Calculated properties

* an extra Cl atom in amorphous Ta50C25N25, mean over cells, at the highest saddle of the easiest endless path: r²SCAN (remark: a learned potential made the glass) distance from Cl to the nearest host atom 2.36 angstrom, Nc of Cl 8
* excess chlorine atom in a-W2N, averaged over supercells, most stable site in each: r²SCAN (remark: a most stable site has a host atom moved to another place, and a lower one may have been missed; a learned potential made the glass) distance from Cl to the nearest host atom 2.41 angstrom, Nc of Cl 5.7